Simulation summary

Formula & Symmetry & Case & Theory & Remark & Result & experimental value \\
\hline
LiI & Fm-3m & -1.5% biaxial strain in the (001) plane & LDA & - & hole mass (harmonic mean over directions) 0.603 m_e; energy relative to the unstrained cell 2.105 meV/atom; mean in-plane stress, positive in tension -0.918 GPa & - \\
Zn$_{2}$STe & P$\bar{4}$m2, #115 & +3.6% biaxial strain in (001), no Poisson relaxation & optB86b-vdW & - & hole mass (harmonic mean over directions) 0.216 m_e & - \\
zinc-blende BAs & - & ε$_{biax}$ = +3% in the (001) plane & revPBE & - & hole mass (harmonic mean over directions) 0.212 m_e & - \\
cubic BaF$_{2}$ & Fm$\bar{3}$m, #225 & at 2.5 GPa & LAK & doubtful & hole mass (harmonic mean over directions) 3.535 m_e & - \\
defect chalcopyrite ZnIn$_{2}$Se$_{4}$ & - & - & rev-vdW-DF2 & - & hole mass (harmonic mean over directions) 0.214 m_e & - \\
rhombohedral NaN$_{3}$ & - & +1% [11$\bar{2}$0] uniaxial strain & r2SCAN & doubtful: the cell may not be fully relaxed & hole mass (harmonic mean over directions) 2.205 m_e; energy relative to the unstrained cell -0.047 meV/atom; uniaxial stress, positive in tension 0.254 GPa & - \\
HfSiC2 & R3m & -1% uniaxial strain along [0001] & optB88-vdW & doubtful & hole mass (harmonic mean over directions) 1.292 m_e & - \\
ZnTe & F-43m & at 0.5 GPa & LDA & - & hole mass (harmonic mean over directions) 0.186 m_e & ZnTe (zincblende, F-43m) at ambient pressure: hole mass = 0.65 m_e (300 K) \\
wurtzite BeTe & P63mc & - & LDA (VWN) & - & hole mass (harmonic mean over directions) 0.349 m_e & - \\
CaAl$_{2}$C$_{2}$ & P$\bar{3}$m1, #164 & - & WC & - & hole mass (harmonic mean over directions) 0.475 m_e & - \\
ZnSe & - & +1% [001] uniaxial strain & PBE & - & hole mass (harmonic mean over directions) 0.207 m_e; energy relative to the unstrained cell 0.358 meV/atom; uniaxial stress, positive in tension 0.484 GPa & unstrained ZnSe (zincblende, F-43m): hole mass = 0.6 m_e \\
Ba$_{2}$PI & R$\bar{3}$m, #166 & - & GLLB-SC & - & hole mass (harmonic mean over directions) 1.549 m_e & - \\
InAlP$_{2}$ & P3m1, #156 & -4.5% biaxial strain in (0001), no Poisson relaxation & SCAN & - & hole mass (harmonic mean over directions) 0.347 m_e; energy relative to the unstrained cell 62.45 meV/atom; mean in-plane stress, positive in tension -10.38 GPa & - \\
NaLi2Co3O6 & C2/m & - & PBE & doubtful & hole mass (harmonic mean over directions) 4.909 m_e & - \\
Al$_{3}$PAs$_{2}$ & P3m1, #156 & - & vdW-DF-C09 & - & hole mass (harmonic mean over directions) 0.268 m_e & - \\
delafossite AgInO2 & R-3m & - & PBE+D3 & doubtful & hole mass (harmonic mean over directions) 0.984 m_e & - \\
rock-salt AgCl & Fm$\bar{3}$m, #225 & at 6 GPa & GFN1-xTB (tight binding) & doubtful & hole mass (harmonic mean over directions) 0.837 m_e & - \\
Cu$_{4}$I$_{3}$Cl & P$\bar{4}$3m, #215 & - & r²SCAN+D3(BJ) & - & hole mass (harmonic mean over directions) 0.541 m_e & - \\
zinc-blende BSb & - & - & LDA & - & hole mass (harmonic mean over directions) 0.209 m_e & - \\
CsNa$_{3}$F$_{4}$ & Pm$\bar{3}$m, #221 & - & PBE & doubtful & hole mass (harmonic mean over directions) 1.103 m_e & - \\
Si$_{2}$P$_{2}$O & Cmc2$_{1}$, #36 & - & revPBE & - & hole mass (harmonic mean over directions) 0.714 m_e & - \\
MoSeTe & R3m & - & PBE+D3(BJ) & - & hole mass (harmonic mean over directions) 1.061 m_e; shear modulus (Hill average) 37.35 GPa; Young's modulus (Hill average) 90.94 GPa; elastic constant C11 158.7 GPa; elastic constant C12 37.00 GPa & - \\
Mg3CdSe4 & P-43m & - & rev-vdW-DF2 & - & hole mass (harmonic mean over directions) 0.381 m_e & - \\
CaCd$_{2}$P$_{2}$ & P$\bar{3}$m1, #164 & - & r²SCAN+D3(BJ) & - & hole mass (harmonic mean over directions) 0.220 m_e & - \\
fluorite-type SrCl$_{2}$ & Fm$\bar{3}$m, #225 & - & optB88-vdW & - & hole mass (harmonic mean over directions) 1.054 m_e & - \\
GaP & - & ε$_{biax}$ = +1.6% in the (001) plane & AM05 & - & hole mass (harmonic mean over directions) 0.200 m_e; energy relative to the unstrained cell 4.178 meV/atom; mean in-plane stress, positive in tension 2.158 GPa & unstrained GaP (F-43m): hole mass = 0.6 m_e (weighted average) \\
InGaN$_{2}$ & P3m1, #156 & ε$_{biax}$ = -1.2% in the (0001) plane & GLLB-SC & - & hole mass (harmonic mean over directions) 0.301 m_e & - \\
zinc-blende BeSe & - & ε$_{biax}$ = -0.75% in the (001) plane & PBE & - & hole mass (harmonic mean over directions) 0.357 m_e & - \\
β-cristobalite SiO$_{2}$ & I$\bar{4}$2d, #122 & at 8 GPa & PBE+D3 & doubtful & hole mass (harmonic mean over directions) 4.830 m_e & - \\
ZnO & F-43m & +2% biaxial strain in the (001) plane, other dimensions held & PBE & - & hole mass (harmonic mean over directions) 0.358 m_e & unstrained ZnO (wurtzite, P63mc): hole mass = 0.59 m_e \\
BaCO$_{3}$ & R3m, #160 & - & PBEsol & - & hole mass (harmonic mean over directions) 2.483 m_e; shear modulus (Hill average) 23.94 GPa; Young's modulus (Hill average) 61.57 GPa; elastic constant C11 124.1 GPa; elastic constant C12 44.24 GPa & - \\
defect chalcopyrite ZnGa2S4 & I-4 & - & LDA & - & hole mass (harmonic mean over directions) 0.424 m_e & - \\